DFT results

orpiment (As2S3) (P21/c), sheet, 2 layers by r²SCAN+D3(BJ) -> average distance from each atom to its closest neighbor 2.263 Å, vertical distance between the top and bottom atoms 7.582 Å, mean interlayer distance 4.879 Å
α-lead difluoride (010) (Pnma), d_slab = 7.7 Å by PBEsol -> average distance from each atom to its closest neighbor 2.325 Å, slab thickness between the outermost nuclei 6.186 Å, shortest interatomic distance 2.266 Å
cadmium(II) chloride (R3̄m), isolated sheet, 4L by PBE+D3(BJ) -> average distance from each atom to its closest neighbor 2.656 Å, vertical distance between the top and bottom atoms 20.54 Å, mean interlayer distance 5.875 Å
hafnon (hafnium orthosilicate), (110) slab, d_slab = 7.0 Å by PBEsol -> average distance from each atom to its closest neighbor 1.721 Å, slab thickness between the outermost nuclei 6.534 Å, shortest interatomic distance 1.629 Å
rutile molybdenum dioxide (100), d_slab = 6.9 Å by PBEsol -> average distance from each atom to its closest neighbor 1.918 Å, slab thickness between the outermost nuclei 6.586 Å, shortest interatomic distance 1.874 Å
tantalum molybdenum sulfide TaMoS₄ (Pmmn), isolated sheet, 1-layer-thick film by PBE+D3(BJ) -> average distance from each atom to its closest neighbor 2.426 Å, vertical distance between the top and bottom atoms 3.131 Å, cell length a 3.246 Å, lattice parameter b 5.627 Å
TaW₂CN₂ (010) (Amm2), d_slab = 4.4 Å by PBE -> average distance from each atom to its closest neighbor 2.094 Å, slab thickness between the outermost nuclei 2.707 Å, shortest interatomic distance 2.048 Å
ditantalum silicide (101) (I4/mcm), d_slab = 5.8 Å by PBEsol -> average distance from each atom to its closest neighbor 2.558 Å, slab thickness between the outermost nuclei 4.195 Å, shortest interatomic distance 2.499 Å
barium nickel arsenide BaNi₂As₂ (C2/m), (110) slab, d_slab = 11.8 Å by PBE -> average distance from each atom to its closest neighbor 2.499 Å, slab thickness between the outermost nuclei 10.83 Å, shortest interatomic distance 2.281 Å
SrMg₂CO (112̄0) (P3m1), d_slab = 7.5 Å by PBEsol -> average distance from each atom to its closest neighbor 2.150 Å, slab thickness between the outermost nuclei 6.317 Å, shortest interatomic distance 1.995 Å
ordered Ge₀.₅SiSn₀.₅C (112̄0) (P3m1), d_slab = 7.1 Å by PBE -> average distance from each atom to its closest neighbor 1.986 Å, slab thickness between the outermost nuclei 6.952 Å, shortest interatomic distance 1.797 Å
iron nickel oxide Fe₂NiO₃, (001) thin film, ~13 Å thick, outermost Fe replaced by Cr by PBE -> average distance from each atom to its closest neighbor 2.053 Å, vertical distance between the top and bottom atoms 11.58 Å, first-neighbor distance from a substitutional site to the film's host atoms 1.957 Å
aluminium niobate (010) (Cmmm), d_slab = 12.9 Å by LDA -> average distance from each atom to its closest neighbor 1.892 Å, slab thickness between the outermost nuclei 12.35 Å, shortest interatomic distance 1.821 Å
In₂GaAsSb₂ (010) (Imm2), d_slab = 6.6 Å by r2SCAN -> average distance from each atom to its closest neighbor 2.672 Å, slab thickness between the outermost nuclei 4.848 Å, shortest interatomic distance 2.632 Å
Mn-Cu compound Mn₄Cu (R3̄m), (101̄1) slab, d_slab = 4.2 Å by PBEsol (remark: doubtful) -> average distance from each atom to its closest neighbor 2.112 Å, slab thickness between the outermost nuclei 2.846 Å, shortest interatomic distance 2.013 Å
C40 tantalum disilicide (0001), d_slab = 4.4 Å by PBE -> average distance from each atom to its closest neighbor 2.583 Å, slab thickness between the outermost nuclei 2.413 Å, shortest interatomic distance 2.583 Å
Ta2WMo2 (Cm), (010) surface, 4.5 Å film by PBE -> average distance from each atom to its closest neighbor 2.596 Å, slab thickness between the outermost nuclei 2.283 Å, shortest interatomic distance 2.564 Å
hafnium tin oxide HfSnO₄ (Cmmm), (100) slab, d_slab = 10.2 Å by r2SCAN -> average distance from each atom to its closest neighbor 2.016 Å, slab thickness between the outermost nuclei 9.314 Å, shortest interatomic distance 1.957 Å
Zr-Co-Au compound Zr₄CoAu (I422), (100) slab, d_slab = 13.3 Å by PBE -> average distance from each atom to its closest neighbor 2.689 Å, slab thickness between the outermost nuclei 11.57 Å, shortest interatomic distance 2.544 Å
indium (001) (I4/mmm), d_slab = 6.8 Å by PBEsol -> average distance from each atom to its closest neighbor 3.253 Å, slab thickness between the outermost nuclei 4.435 Å
3R-tungsten disulphide (R3m), isolated sheet, 3L by r²SCAN+D3(BJ) -> average distance from each atom to its closest neighbor 2.405 Å, vertical distance between the top and bottom atoms 15.54 Å, mean interlayer distance 6.208 Å
In₂NAs (112̄0) (P3m1), d_slab = 7.7 Å by PBEsol -> average distance from each atom to its closest neighbor 2.232 Å, slab thickness between the outermost nuclei 7.171 Å, shortest interatomic distance 2.066 Å
hafnium tungsten nitride HfWN₂ (P6̄m2), (112̄0) slab, d_slab = 3.7 Å by PBE -> average distance from each atom to its closest neighbor 2.041 Å, slab thickness between the outermost nuclei 2.525 Å, shortest interatomic distance 2.018 Å
silicon carbide (101̄0) (P6₃/mmc), d_slab = 9.9 Å by PBEsol -> average distance from each atom to its closest neighbor 1.988 Å, slab thickness between the outermost nuclei 8.833 Å, shortest interatomic distance 1.953 Å